{"formula": "Al(CH₃CH(CH₂)CH₃)2I* → Al(CH₃CH(CH₂)CH₃)I* + CH₃CH(CH₂)CH₃* on the Al/Sc-terminated Al₃Sc(111) surface", "xc": "r²SCAN+rVV10//rev-vdW-DF2", "remark": "this method puts whole depositions too far uphill; an adsorbate has partly split", "reaction energy (each species adsorbed separately) [eV]": -0.09}
{"formula": "vacuum-separated ZrO₂ (100) slab containing 7 cation layers and constructed from the monoclinic structure (space group P21/c)", "case": "bare", "xc": "r²SCAN+rVV10", "remark": "this method missed its lab check", "change from the bulk in the spacing between cation layers 1 and 2 (counted from the face with the higher vacuum level) [%]": -2.1, "change from the bulk in the spacing between cation layers 2 and 3 (counted from the face with the higher vacuum level) [%]": 0.3, "change from the bulk in the spacing between cation layers 3 and 4 (counted from the face with the higher vacuum level) [%]": -0.2, "change from the bulk in the spacing between cation layers 4 and 5 (counted from the face with the higher vacuum level) [%]": 0.0, "change from the bulk in the spacing between cation layers 5 and 6 (counted from the face with the higher vacuum level) [%]": -1.4, "change from the bulk in the spacing between cation layers 6 and 7 (counted from the face with the higher vacuum level) [%]": -1.7}
{"formula": "an O vacancy near the interface of amorphous HfO2 on amorphous In3GaZn2O8", "case": "1.2 Å into the amorphous In3GaZn2O8 from interface 1, total charge +2, reaction: H in the O vacancy + H on a nearby anion → the vacancy + H2", "xc": "r²SCAN + transition-state theory with a kT/h prefactor", "remark": "one path at one site in one model; the H2 is bound to the site; not checked against measurements", "log10 of the zero-point-corrected forward rate per second (at 125 °C)": -16.6, "log10 of the zero-point-corrected forward rate per second (at 400 °C)": -4.3}
{"formula": "polar orthorhombic ZrO₂ (space group Pca2_1) with 6.25% of the cations replaced by Ga and 6.25% by Nb", "case": "stress-free, one quasi-random Zr28Ga2Nb2O64 cell, single domain, axis 1 the long one and 3 along the polarization as counted from fluorite", "xc": "PBEsol", "remark": "not checked against measurements", "elastic constant C44 [GPa]": 74, "elastic constant C55 [GPa]": 71, "elastic constant C66 [GPa]": 105}